Compound; Symmetry; System; Functional; Remark; log10 of the oxygen solubility (atoms per host atom) at 100 °C; log10 of the oxygen solubility (atoms per host atom) at 400 °C; log10 of the oxygen solubility (atoms per host atom) at 800 °C
PtAl2; No. 225; oxygen in an interstitial position, under 1 bar each of H2O and H2, if no compound forms; r2SCAN+rVV10 on rescaled r2SCAN geometries; "not checked against measurements; the lowest interstitial has a host atom off its site, which may take a high barrier to reach; in the undisturbed crystal it would dissolve less, bind to vacancies more strongly and perhaps move faster; beyond the dilute limit, so only a formal value"; 1.4; 0.5; 0.3